When Ca2Mn2N (P4/mmm) is calculated with DFT-PBEsol, the net magnetization is 0.00 Bohr magnetons per atom. When Co2NiMn (I4/mmm) (at the lattice parameters of Co2NiAl) is calculated with DFT-PBEsol, the net magnetization is 1.18 Bohr magnetons per atom. We ran DFT-PBE on CdCoO2 (Cmmm) and found that its net magnetization is 0.00 Bohr magnetons per atom. We ran BLYP on KLaCrO3 (C2) (biaxially strained by +2.4% in the (001) plane) and found that its net magnetization is 0.00 Bohr magnetons per atom. When BaNiC2O6 (C2/m) is calculated with PBE+U, the net magnetization is 0.00 Bohr magnetons per atom. We ran mBJ on monoclinic NiWO4 (ε_[001] = -2.4%, uniaxial) and found that its net magnetization is 0.33 Bohr magnetons per atom. We ran DFT-r2SCAN on HfWTi2O8 (Imm2) (uniaxial [010] strain of -2.4%, laterally clamped) and found that its net magnetization is 0.17 Bohr magnetons per atom. We ran DFT-PBEsol on Mn2CoNi (Pmmm) (+2% biaxial strain in (001), no Poisson relaxation) and found that its net magnetization is 0.00 Bohr magnetons per atom.